Computed values

crystal; symmetry; case; functional; remark; result
InCu2Sr2; R-3m; -; r²SCAN+rVV10; -; heat of formation -0.2 eV per atom
RuBi2Ba3O9; P-1; bands: r2scan, kelvin: 600; r²SCAN+DMFT on the frontier bands at 600 K, paramagnetic; -; "paramagnetic gap from DMFT on the frontier bands 2.2 eV; paramagnetic-state persistent on-site moment (one Cartesian component) from dynamical mean-field theory on the frontier bands 3 Bohr magnetons"
Ti15CrPb16O48; I4/mmm; -; r²SCANh; -; heat of formation -2.5 eV per atom
Ni4YSb2; P4_2/mnm; -; r2SCAN; -; magnetic moment per atom 0.0 μB/atom
Cd(C4H4N2)(SCN)2; C2/m; -; DD-RSH-CAM with spin-orbit coupling; -; theoretical bandgap difference (lowest direct − fundamental, DD-RSH-CAM) 0.17 eV
B2 OsSi(211); -; -; LDA; -; γ_surf 2.5 J m-2
In2AuCa6; P4_2/mnm; ion: Ca, by: vacancy, directions: 1; r²SCAN (on a learned potential's structures, which DFT didn't relax again where its forces were small, with any size correction from that potential's own relaxations); here with no correction for the supercell's size; E_m(V_Ca) along the lowest-barrier path 0.67 eV
Ca16HfV15O48; P-1; -; r²SCAN+U; -; average volume per atom 11 Å³/atom
MoTi5N6; C2/m; -; r2SCAN; -; "particle elongation (Gibbs–Wulff construction) 1; ECS flatness 1.011; area-averaged γ of the equilibrium crystal shape (ECS) 1.39 J m-2; 5 nm particle formation energy -1.553 eV per atom; Wulff crystal sphericity 0.81"
InCdLiSe3; Cm; -; r²SCAN+rVV10; -; theoretical E_gap 1.5 eV
AlScMgO4; R3m; -; r2SCAN; -; "calculated density 3.54 g/cm3; decomposition energy (negative if stable) 54 meV/atom; E_coh per atom 6.33 eV per atom"
In2CuSc; Cmcm; -; r2SCAN; -; average volume per atom 20 Å³/atom
VCsOF4(001); Pnma; -; r2SCAN; -; ionization potential 8.5 eV
Bi2SnAl4Te; I-42m; -; an optimally tuned hybrid (PBE-based); -; "tuned amount of Fock exchange in the short range 29.3 %; WF spread Ω for the orbital used to tune the hybrid 4.35 Å²"
In7Ba6O16; I-43d; -; r2SCAN; -; heat of formation -2.2 eV per atom
ZnRb2GeTe4; I-42m; -; DD-RSH-CAM with spin-orbit coupling; -; theoretical E_gap 1.6 eV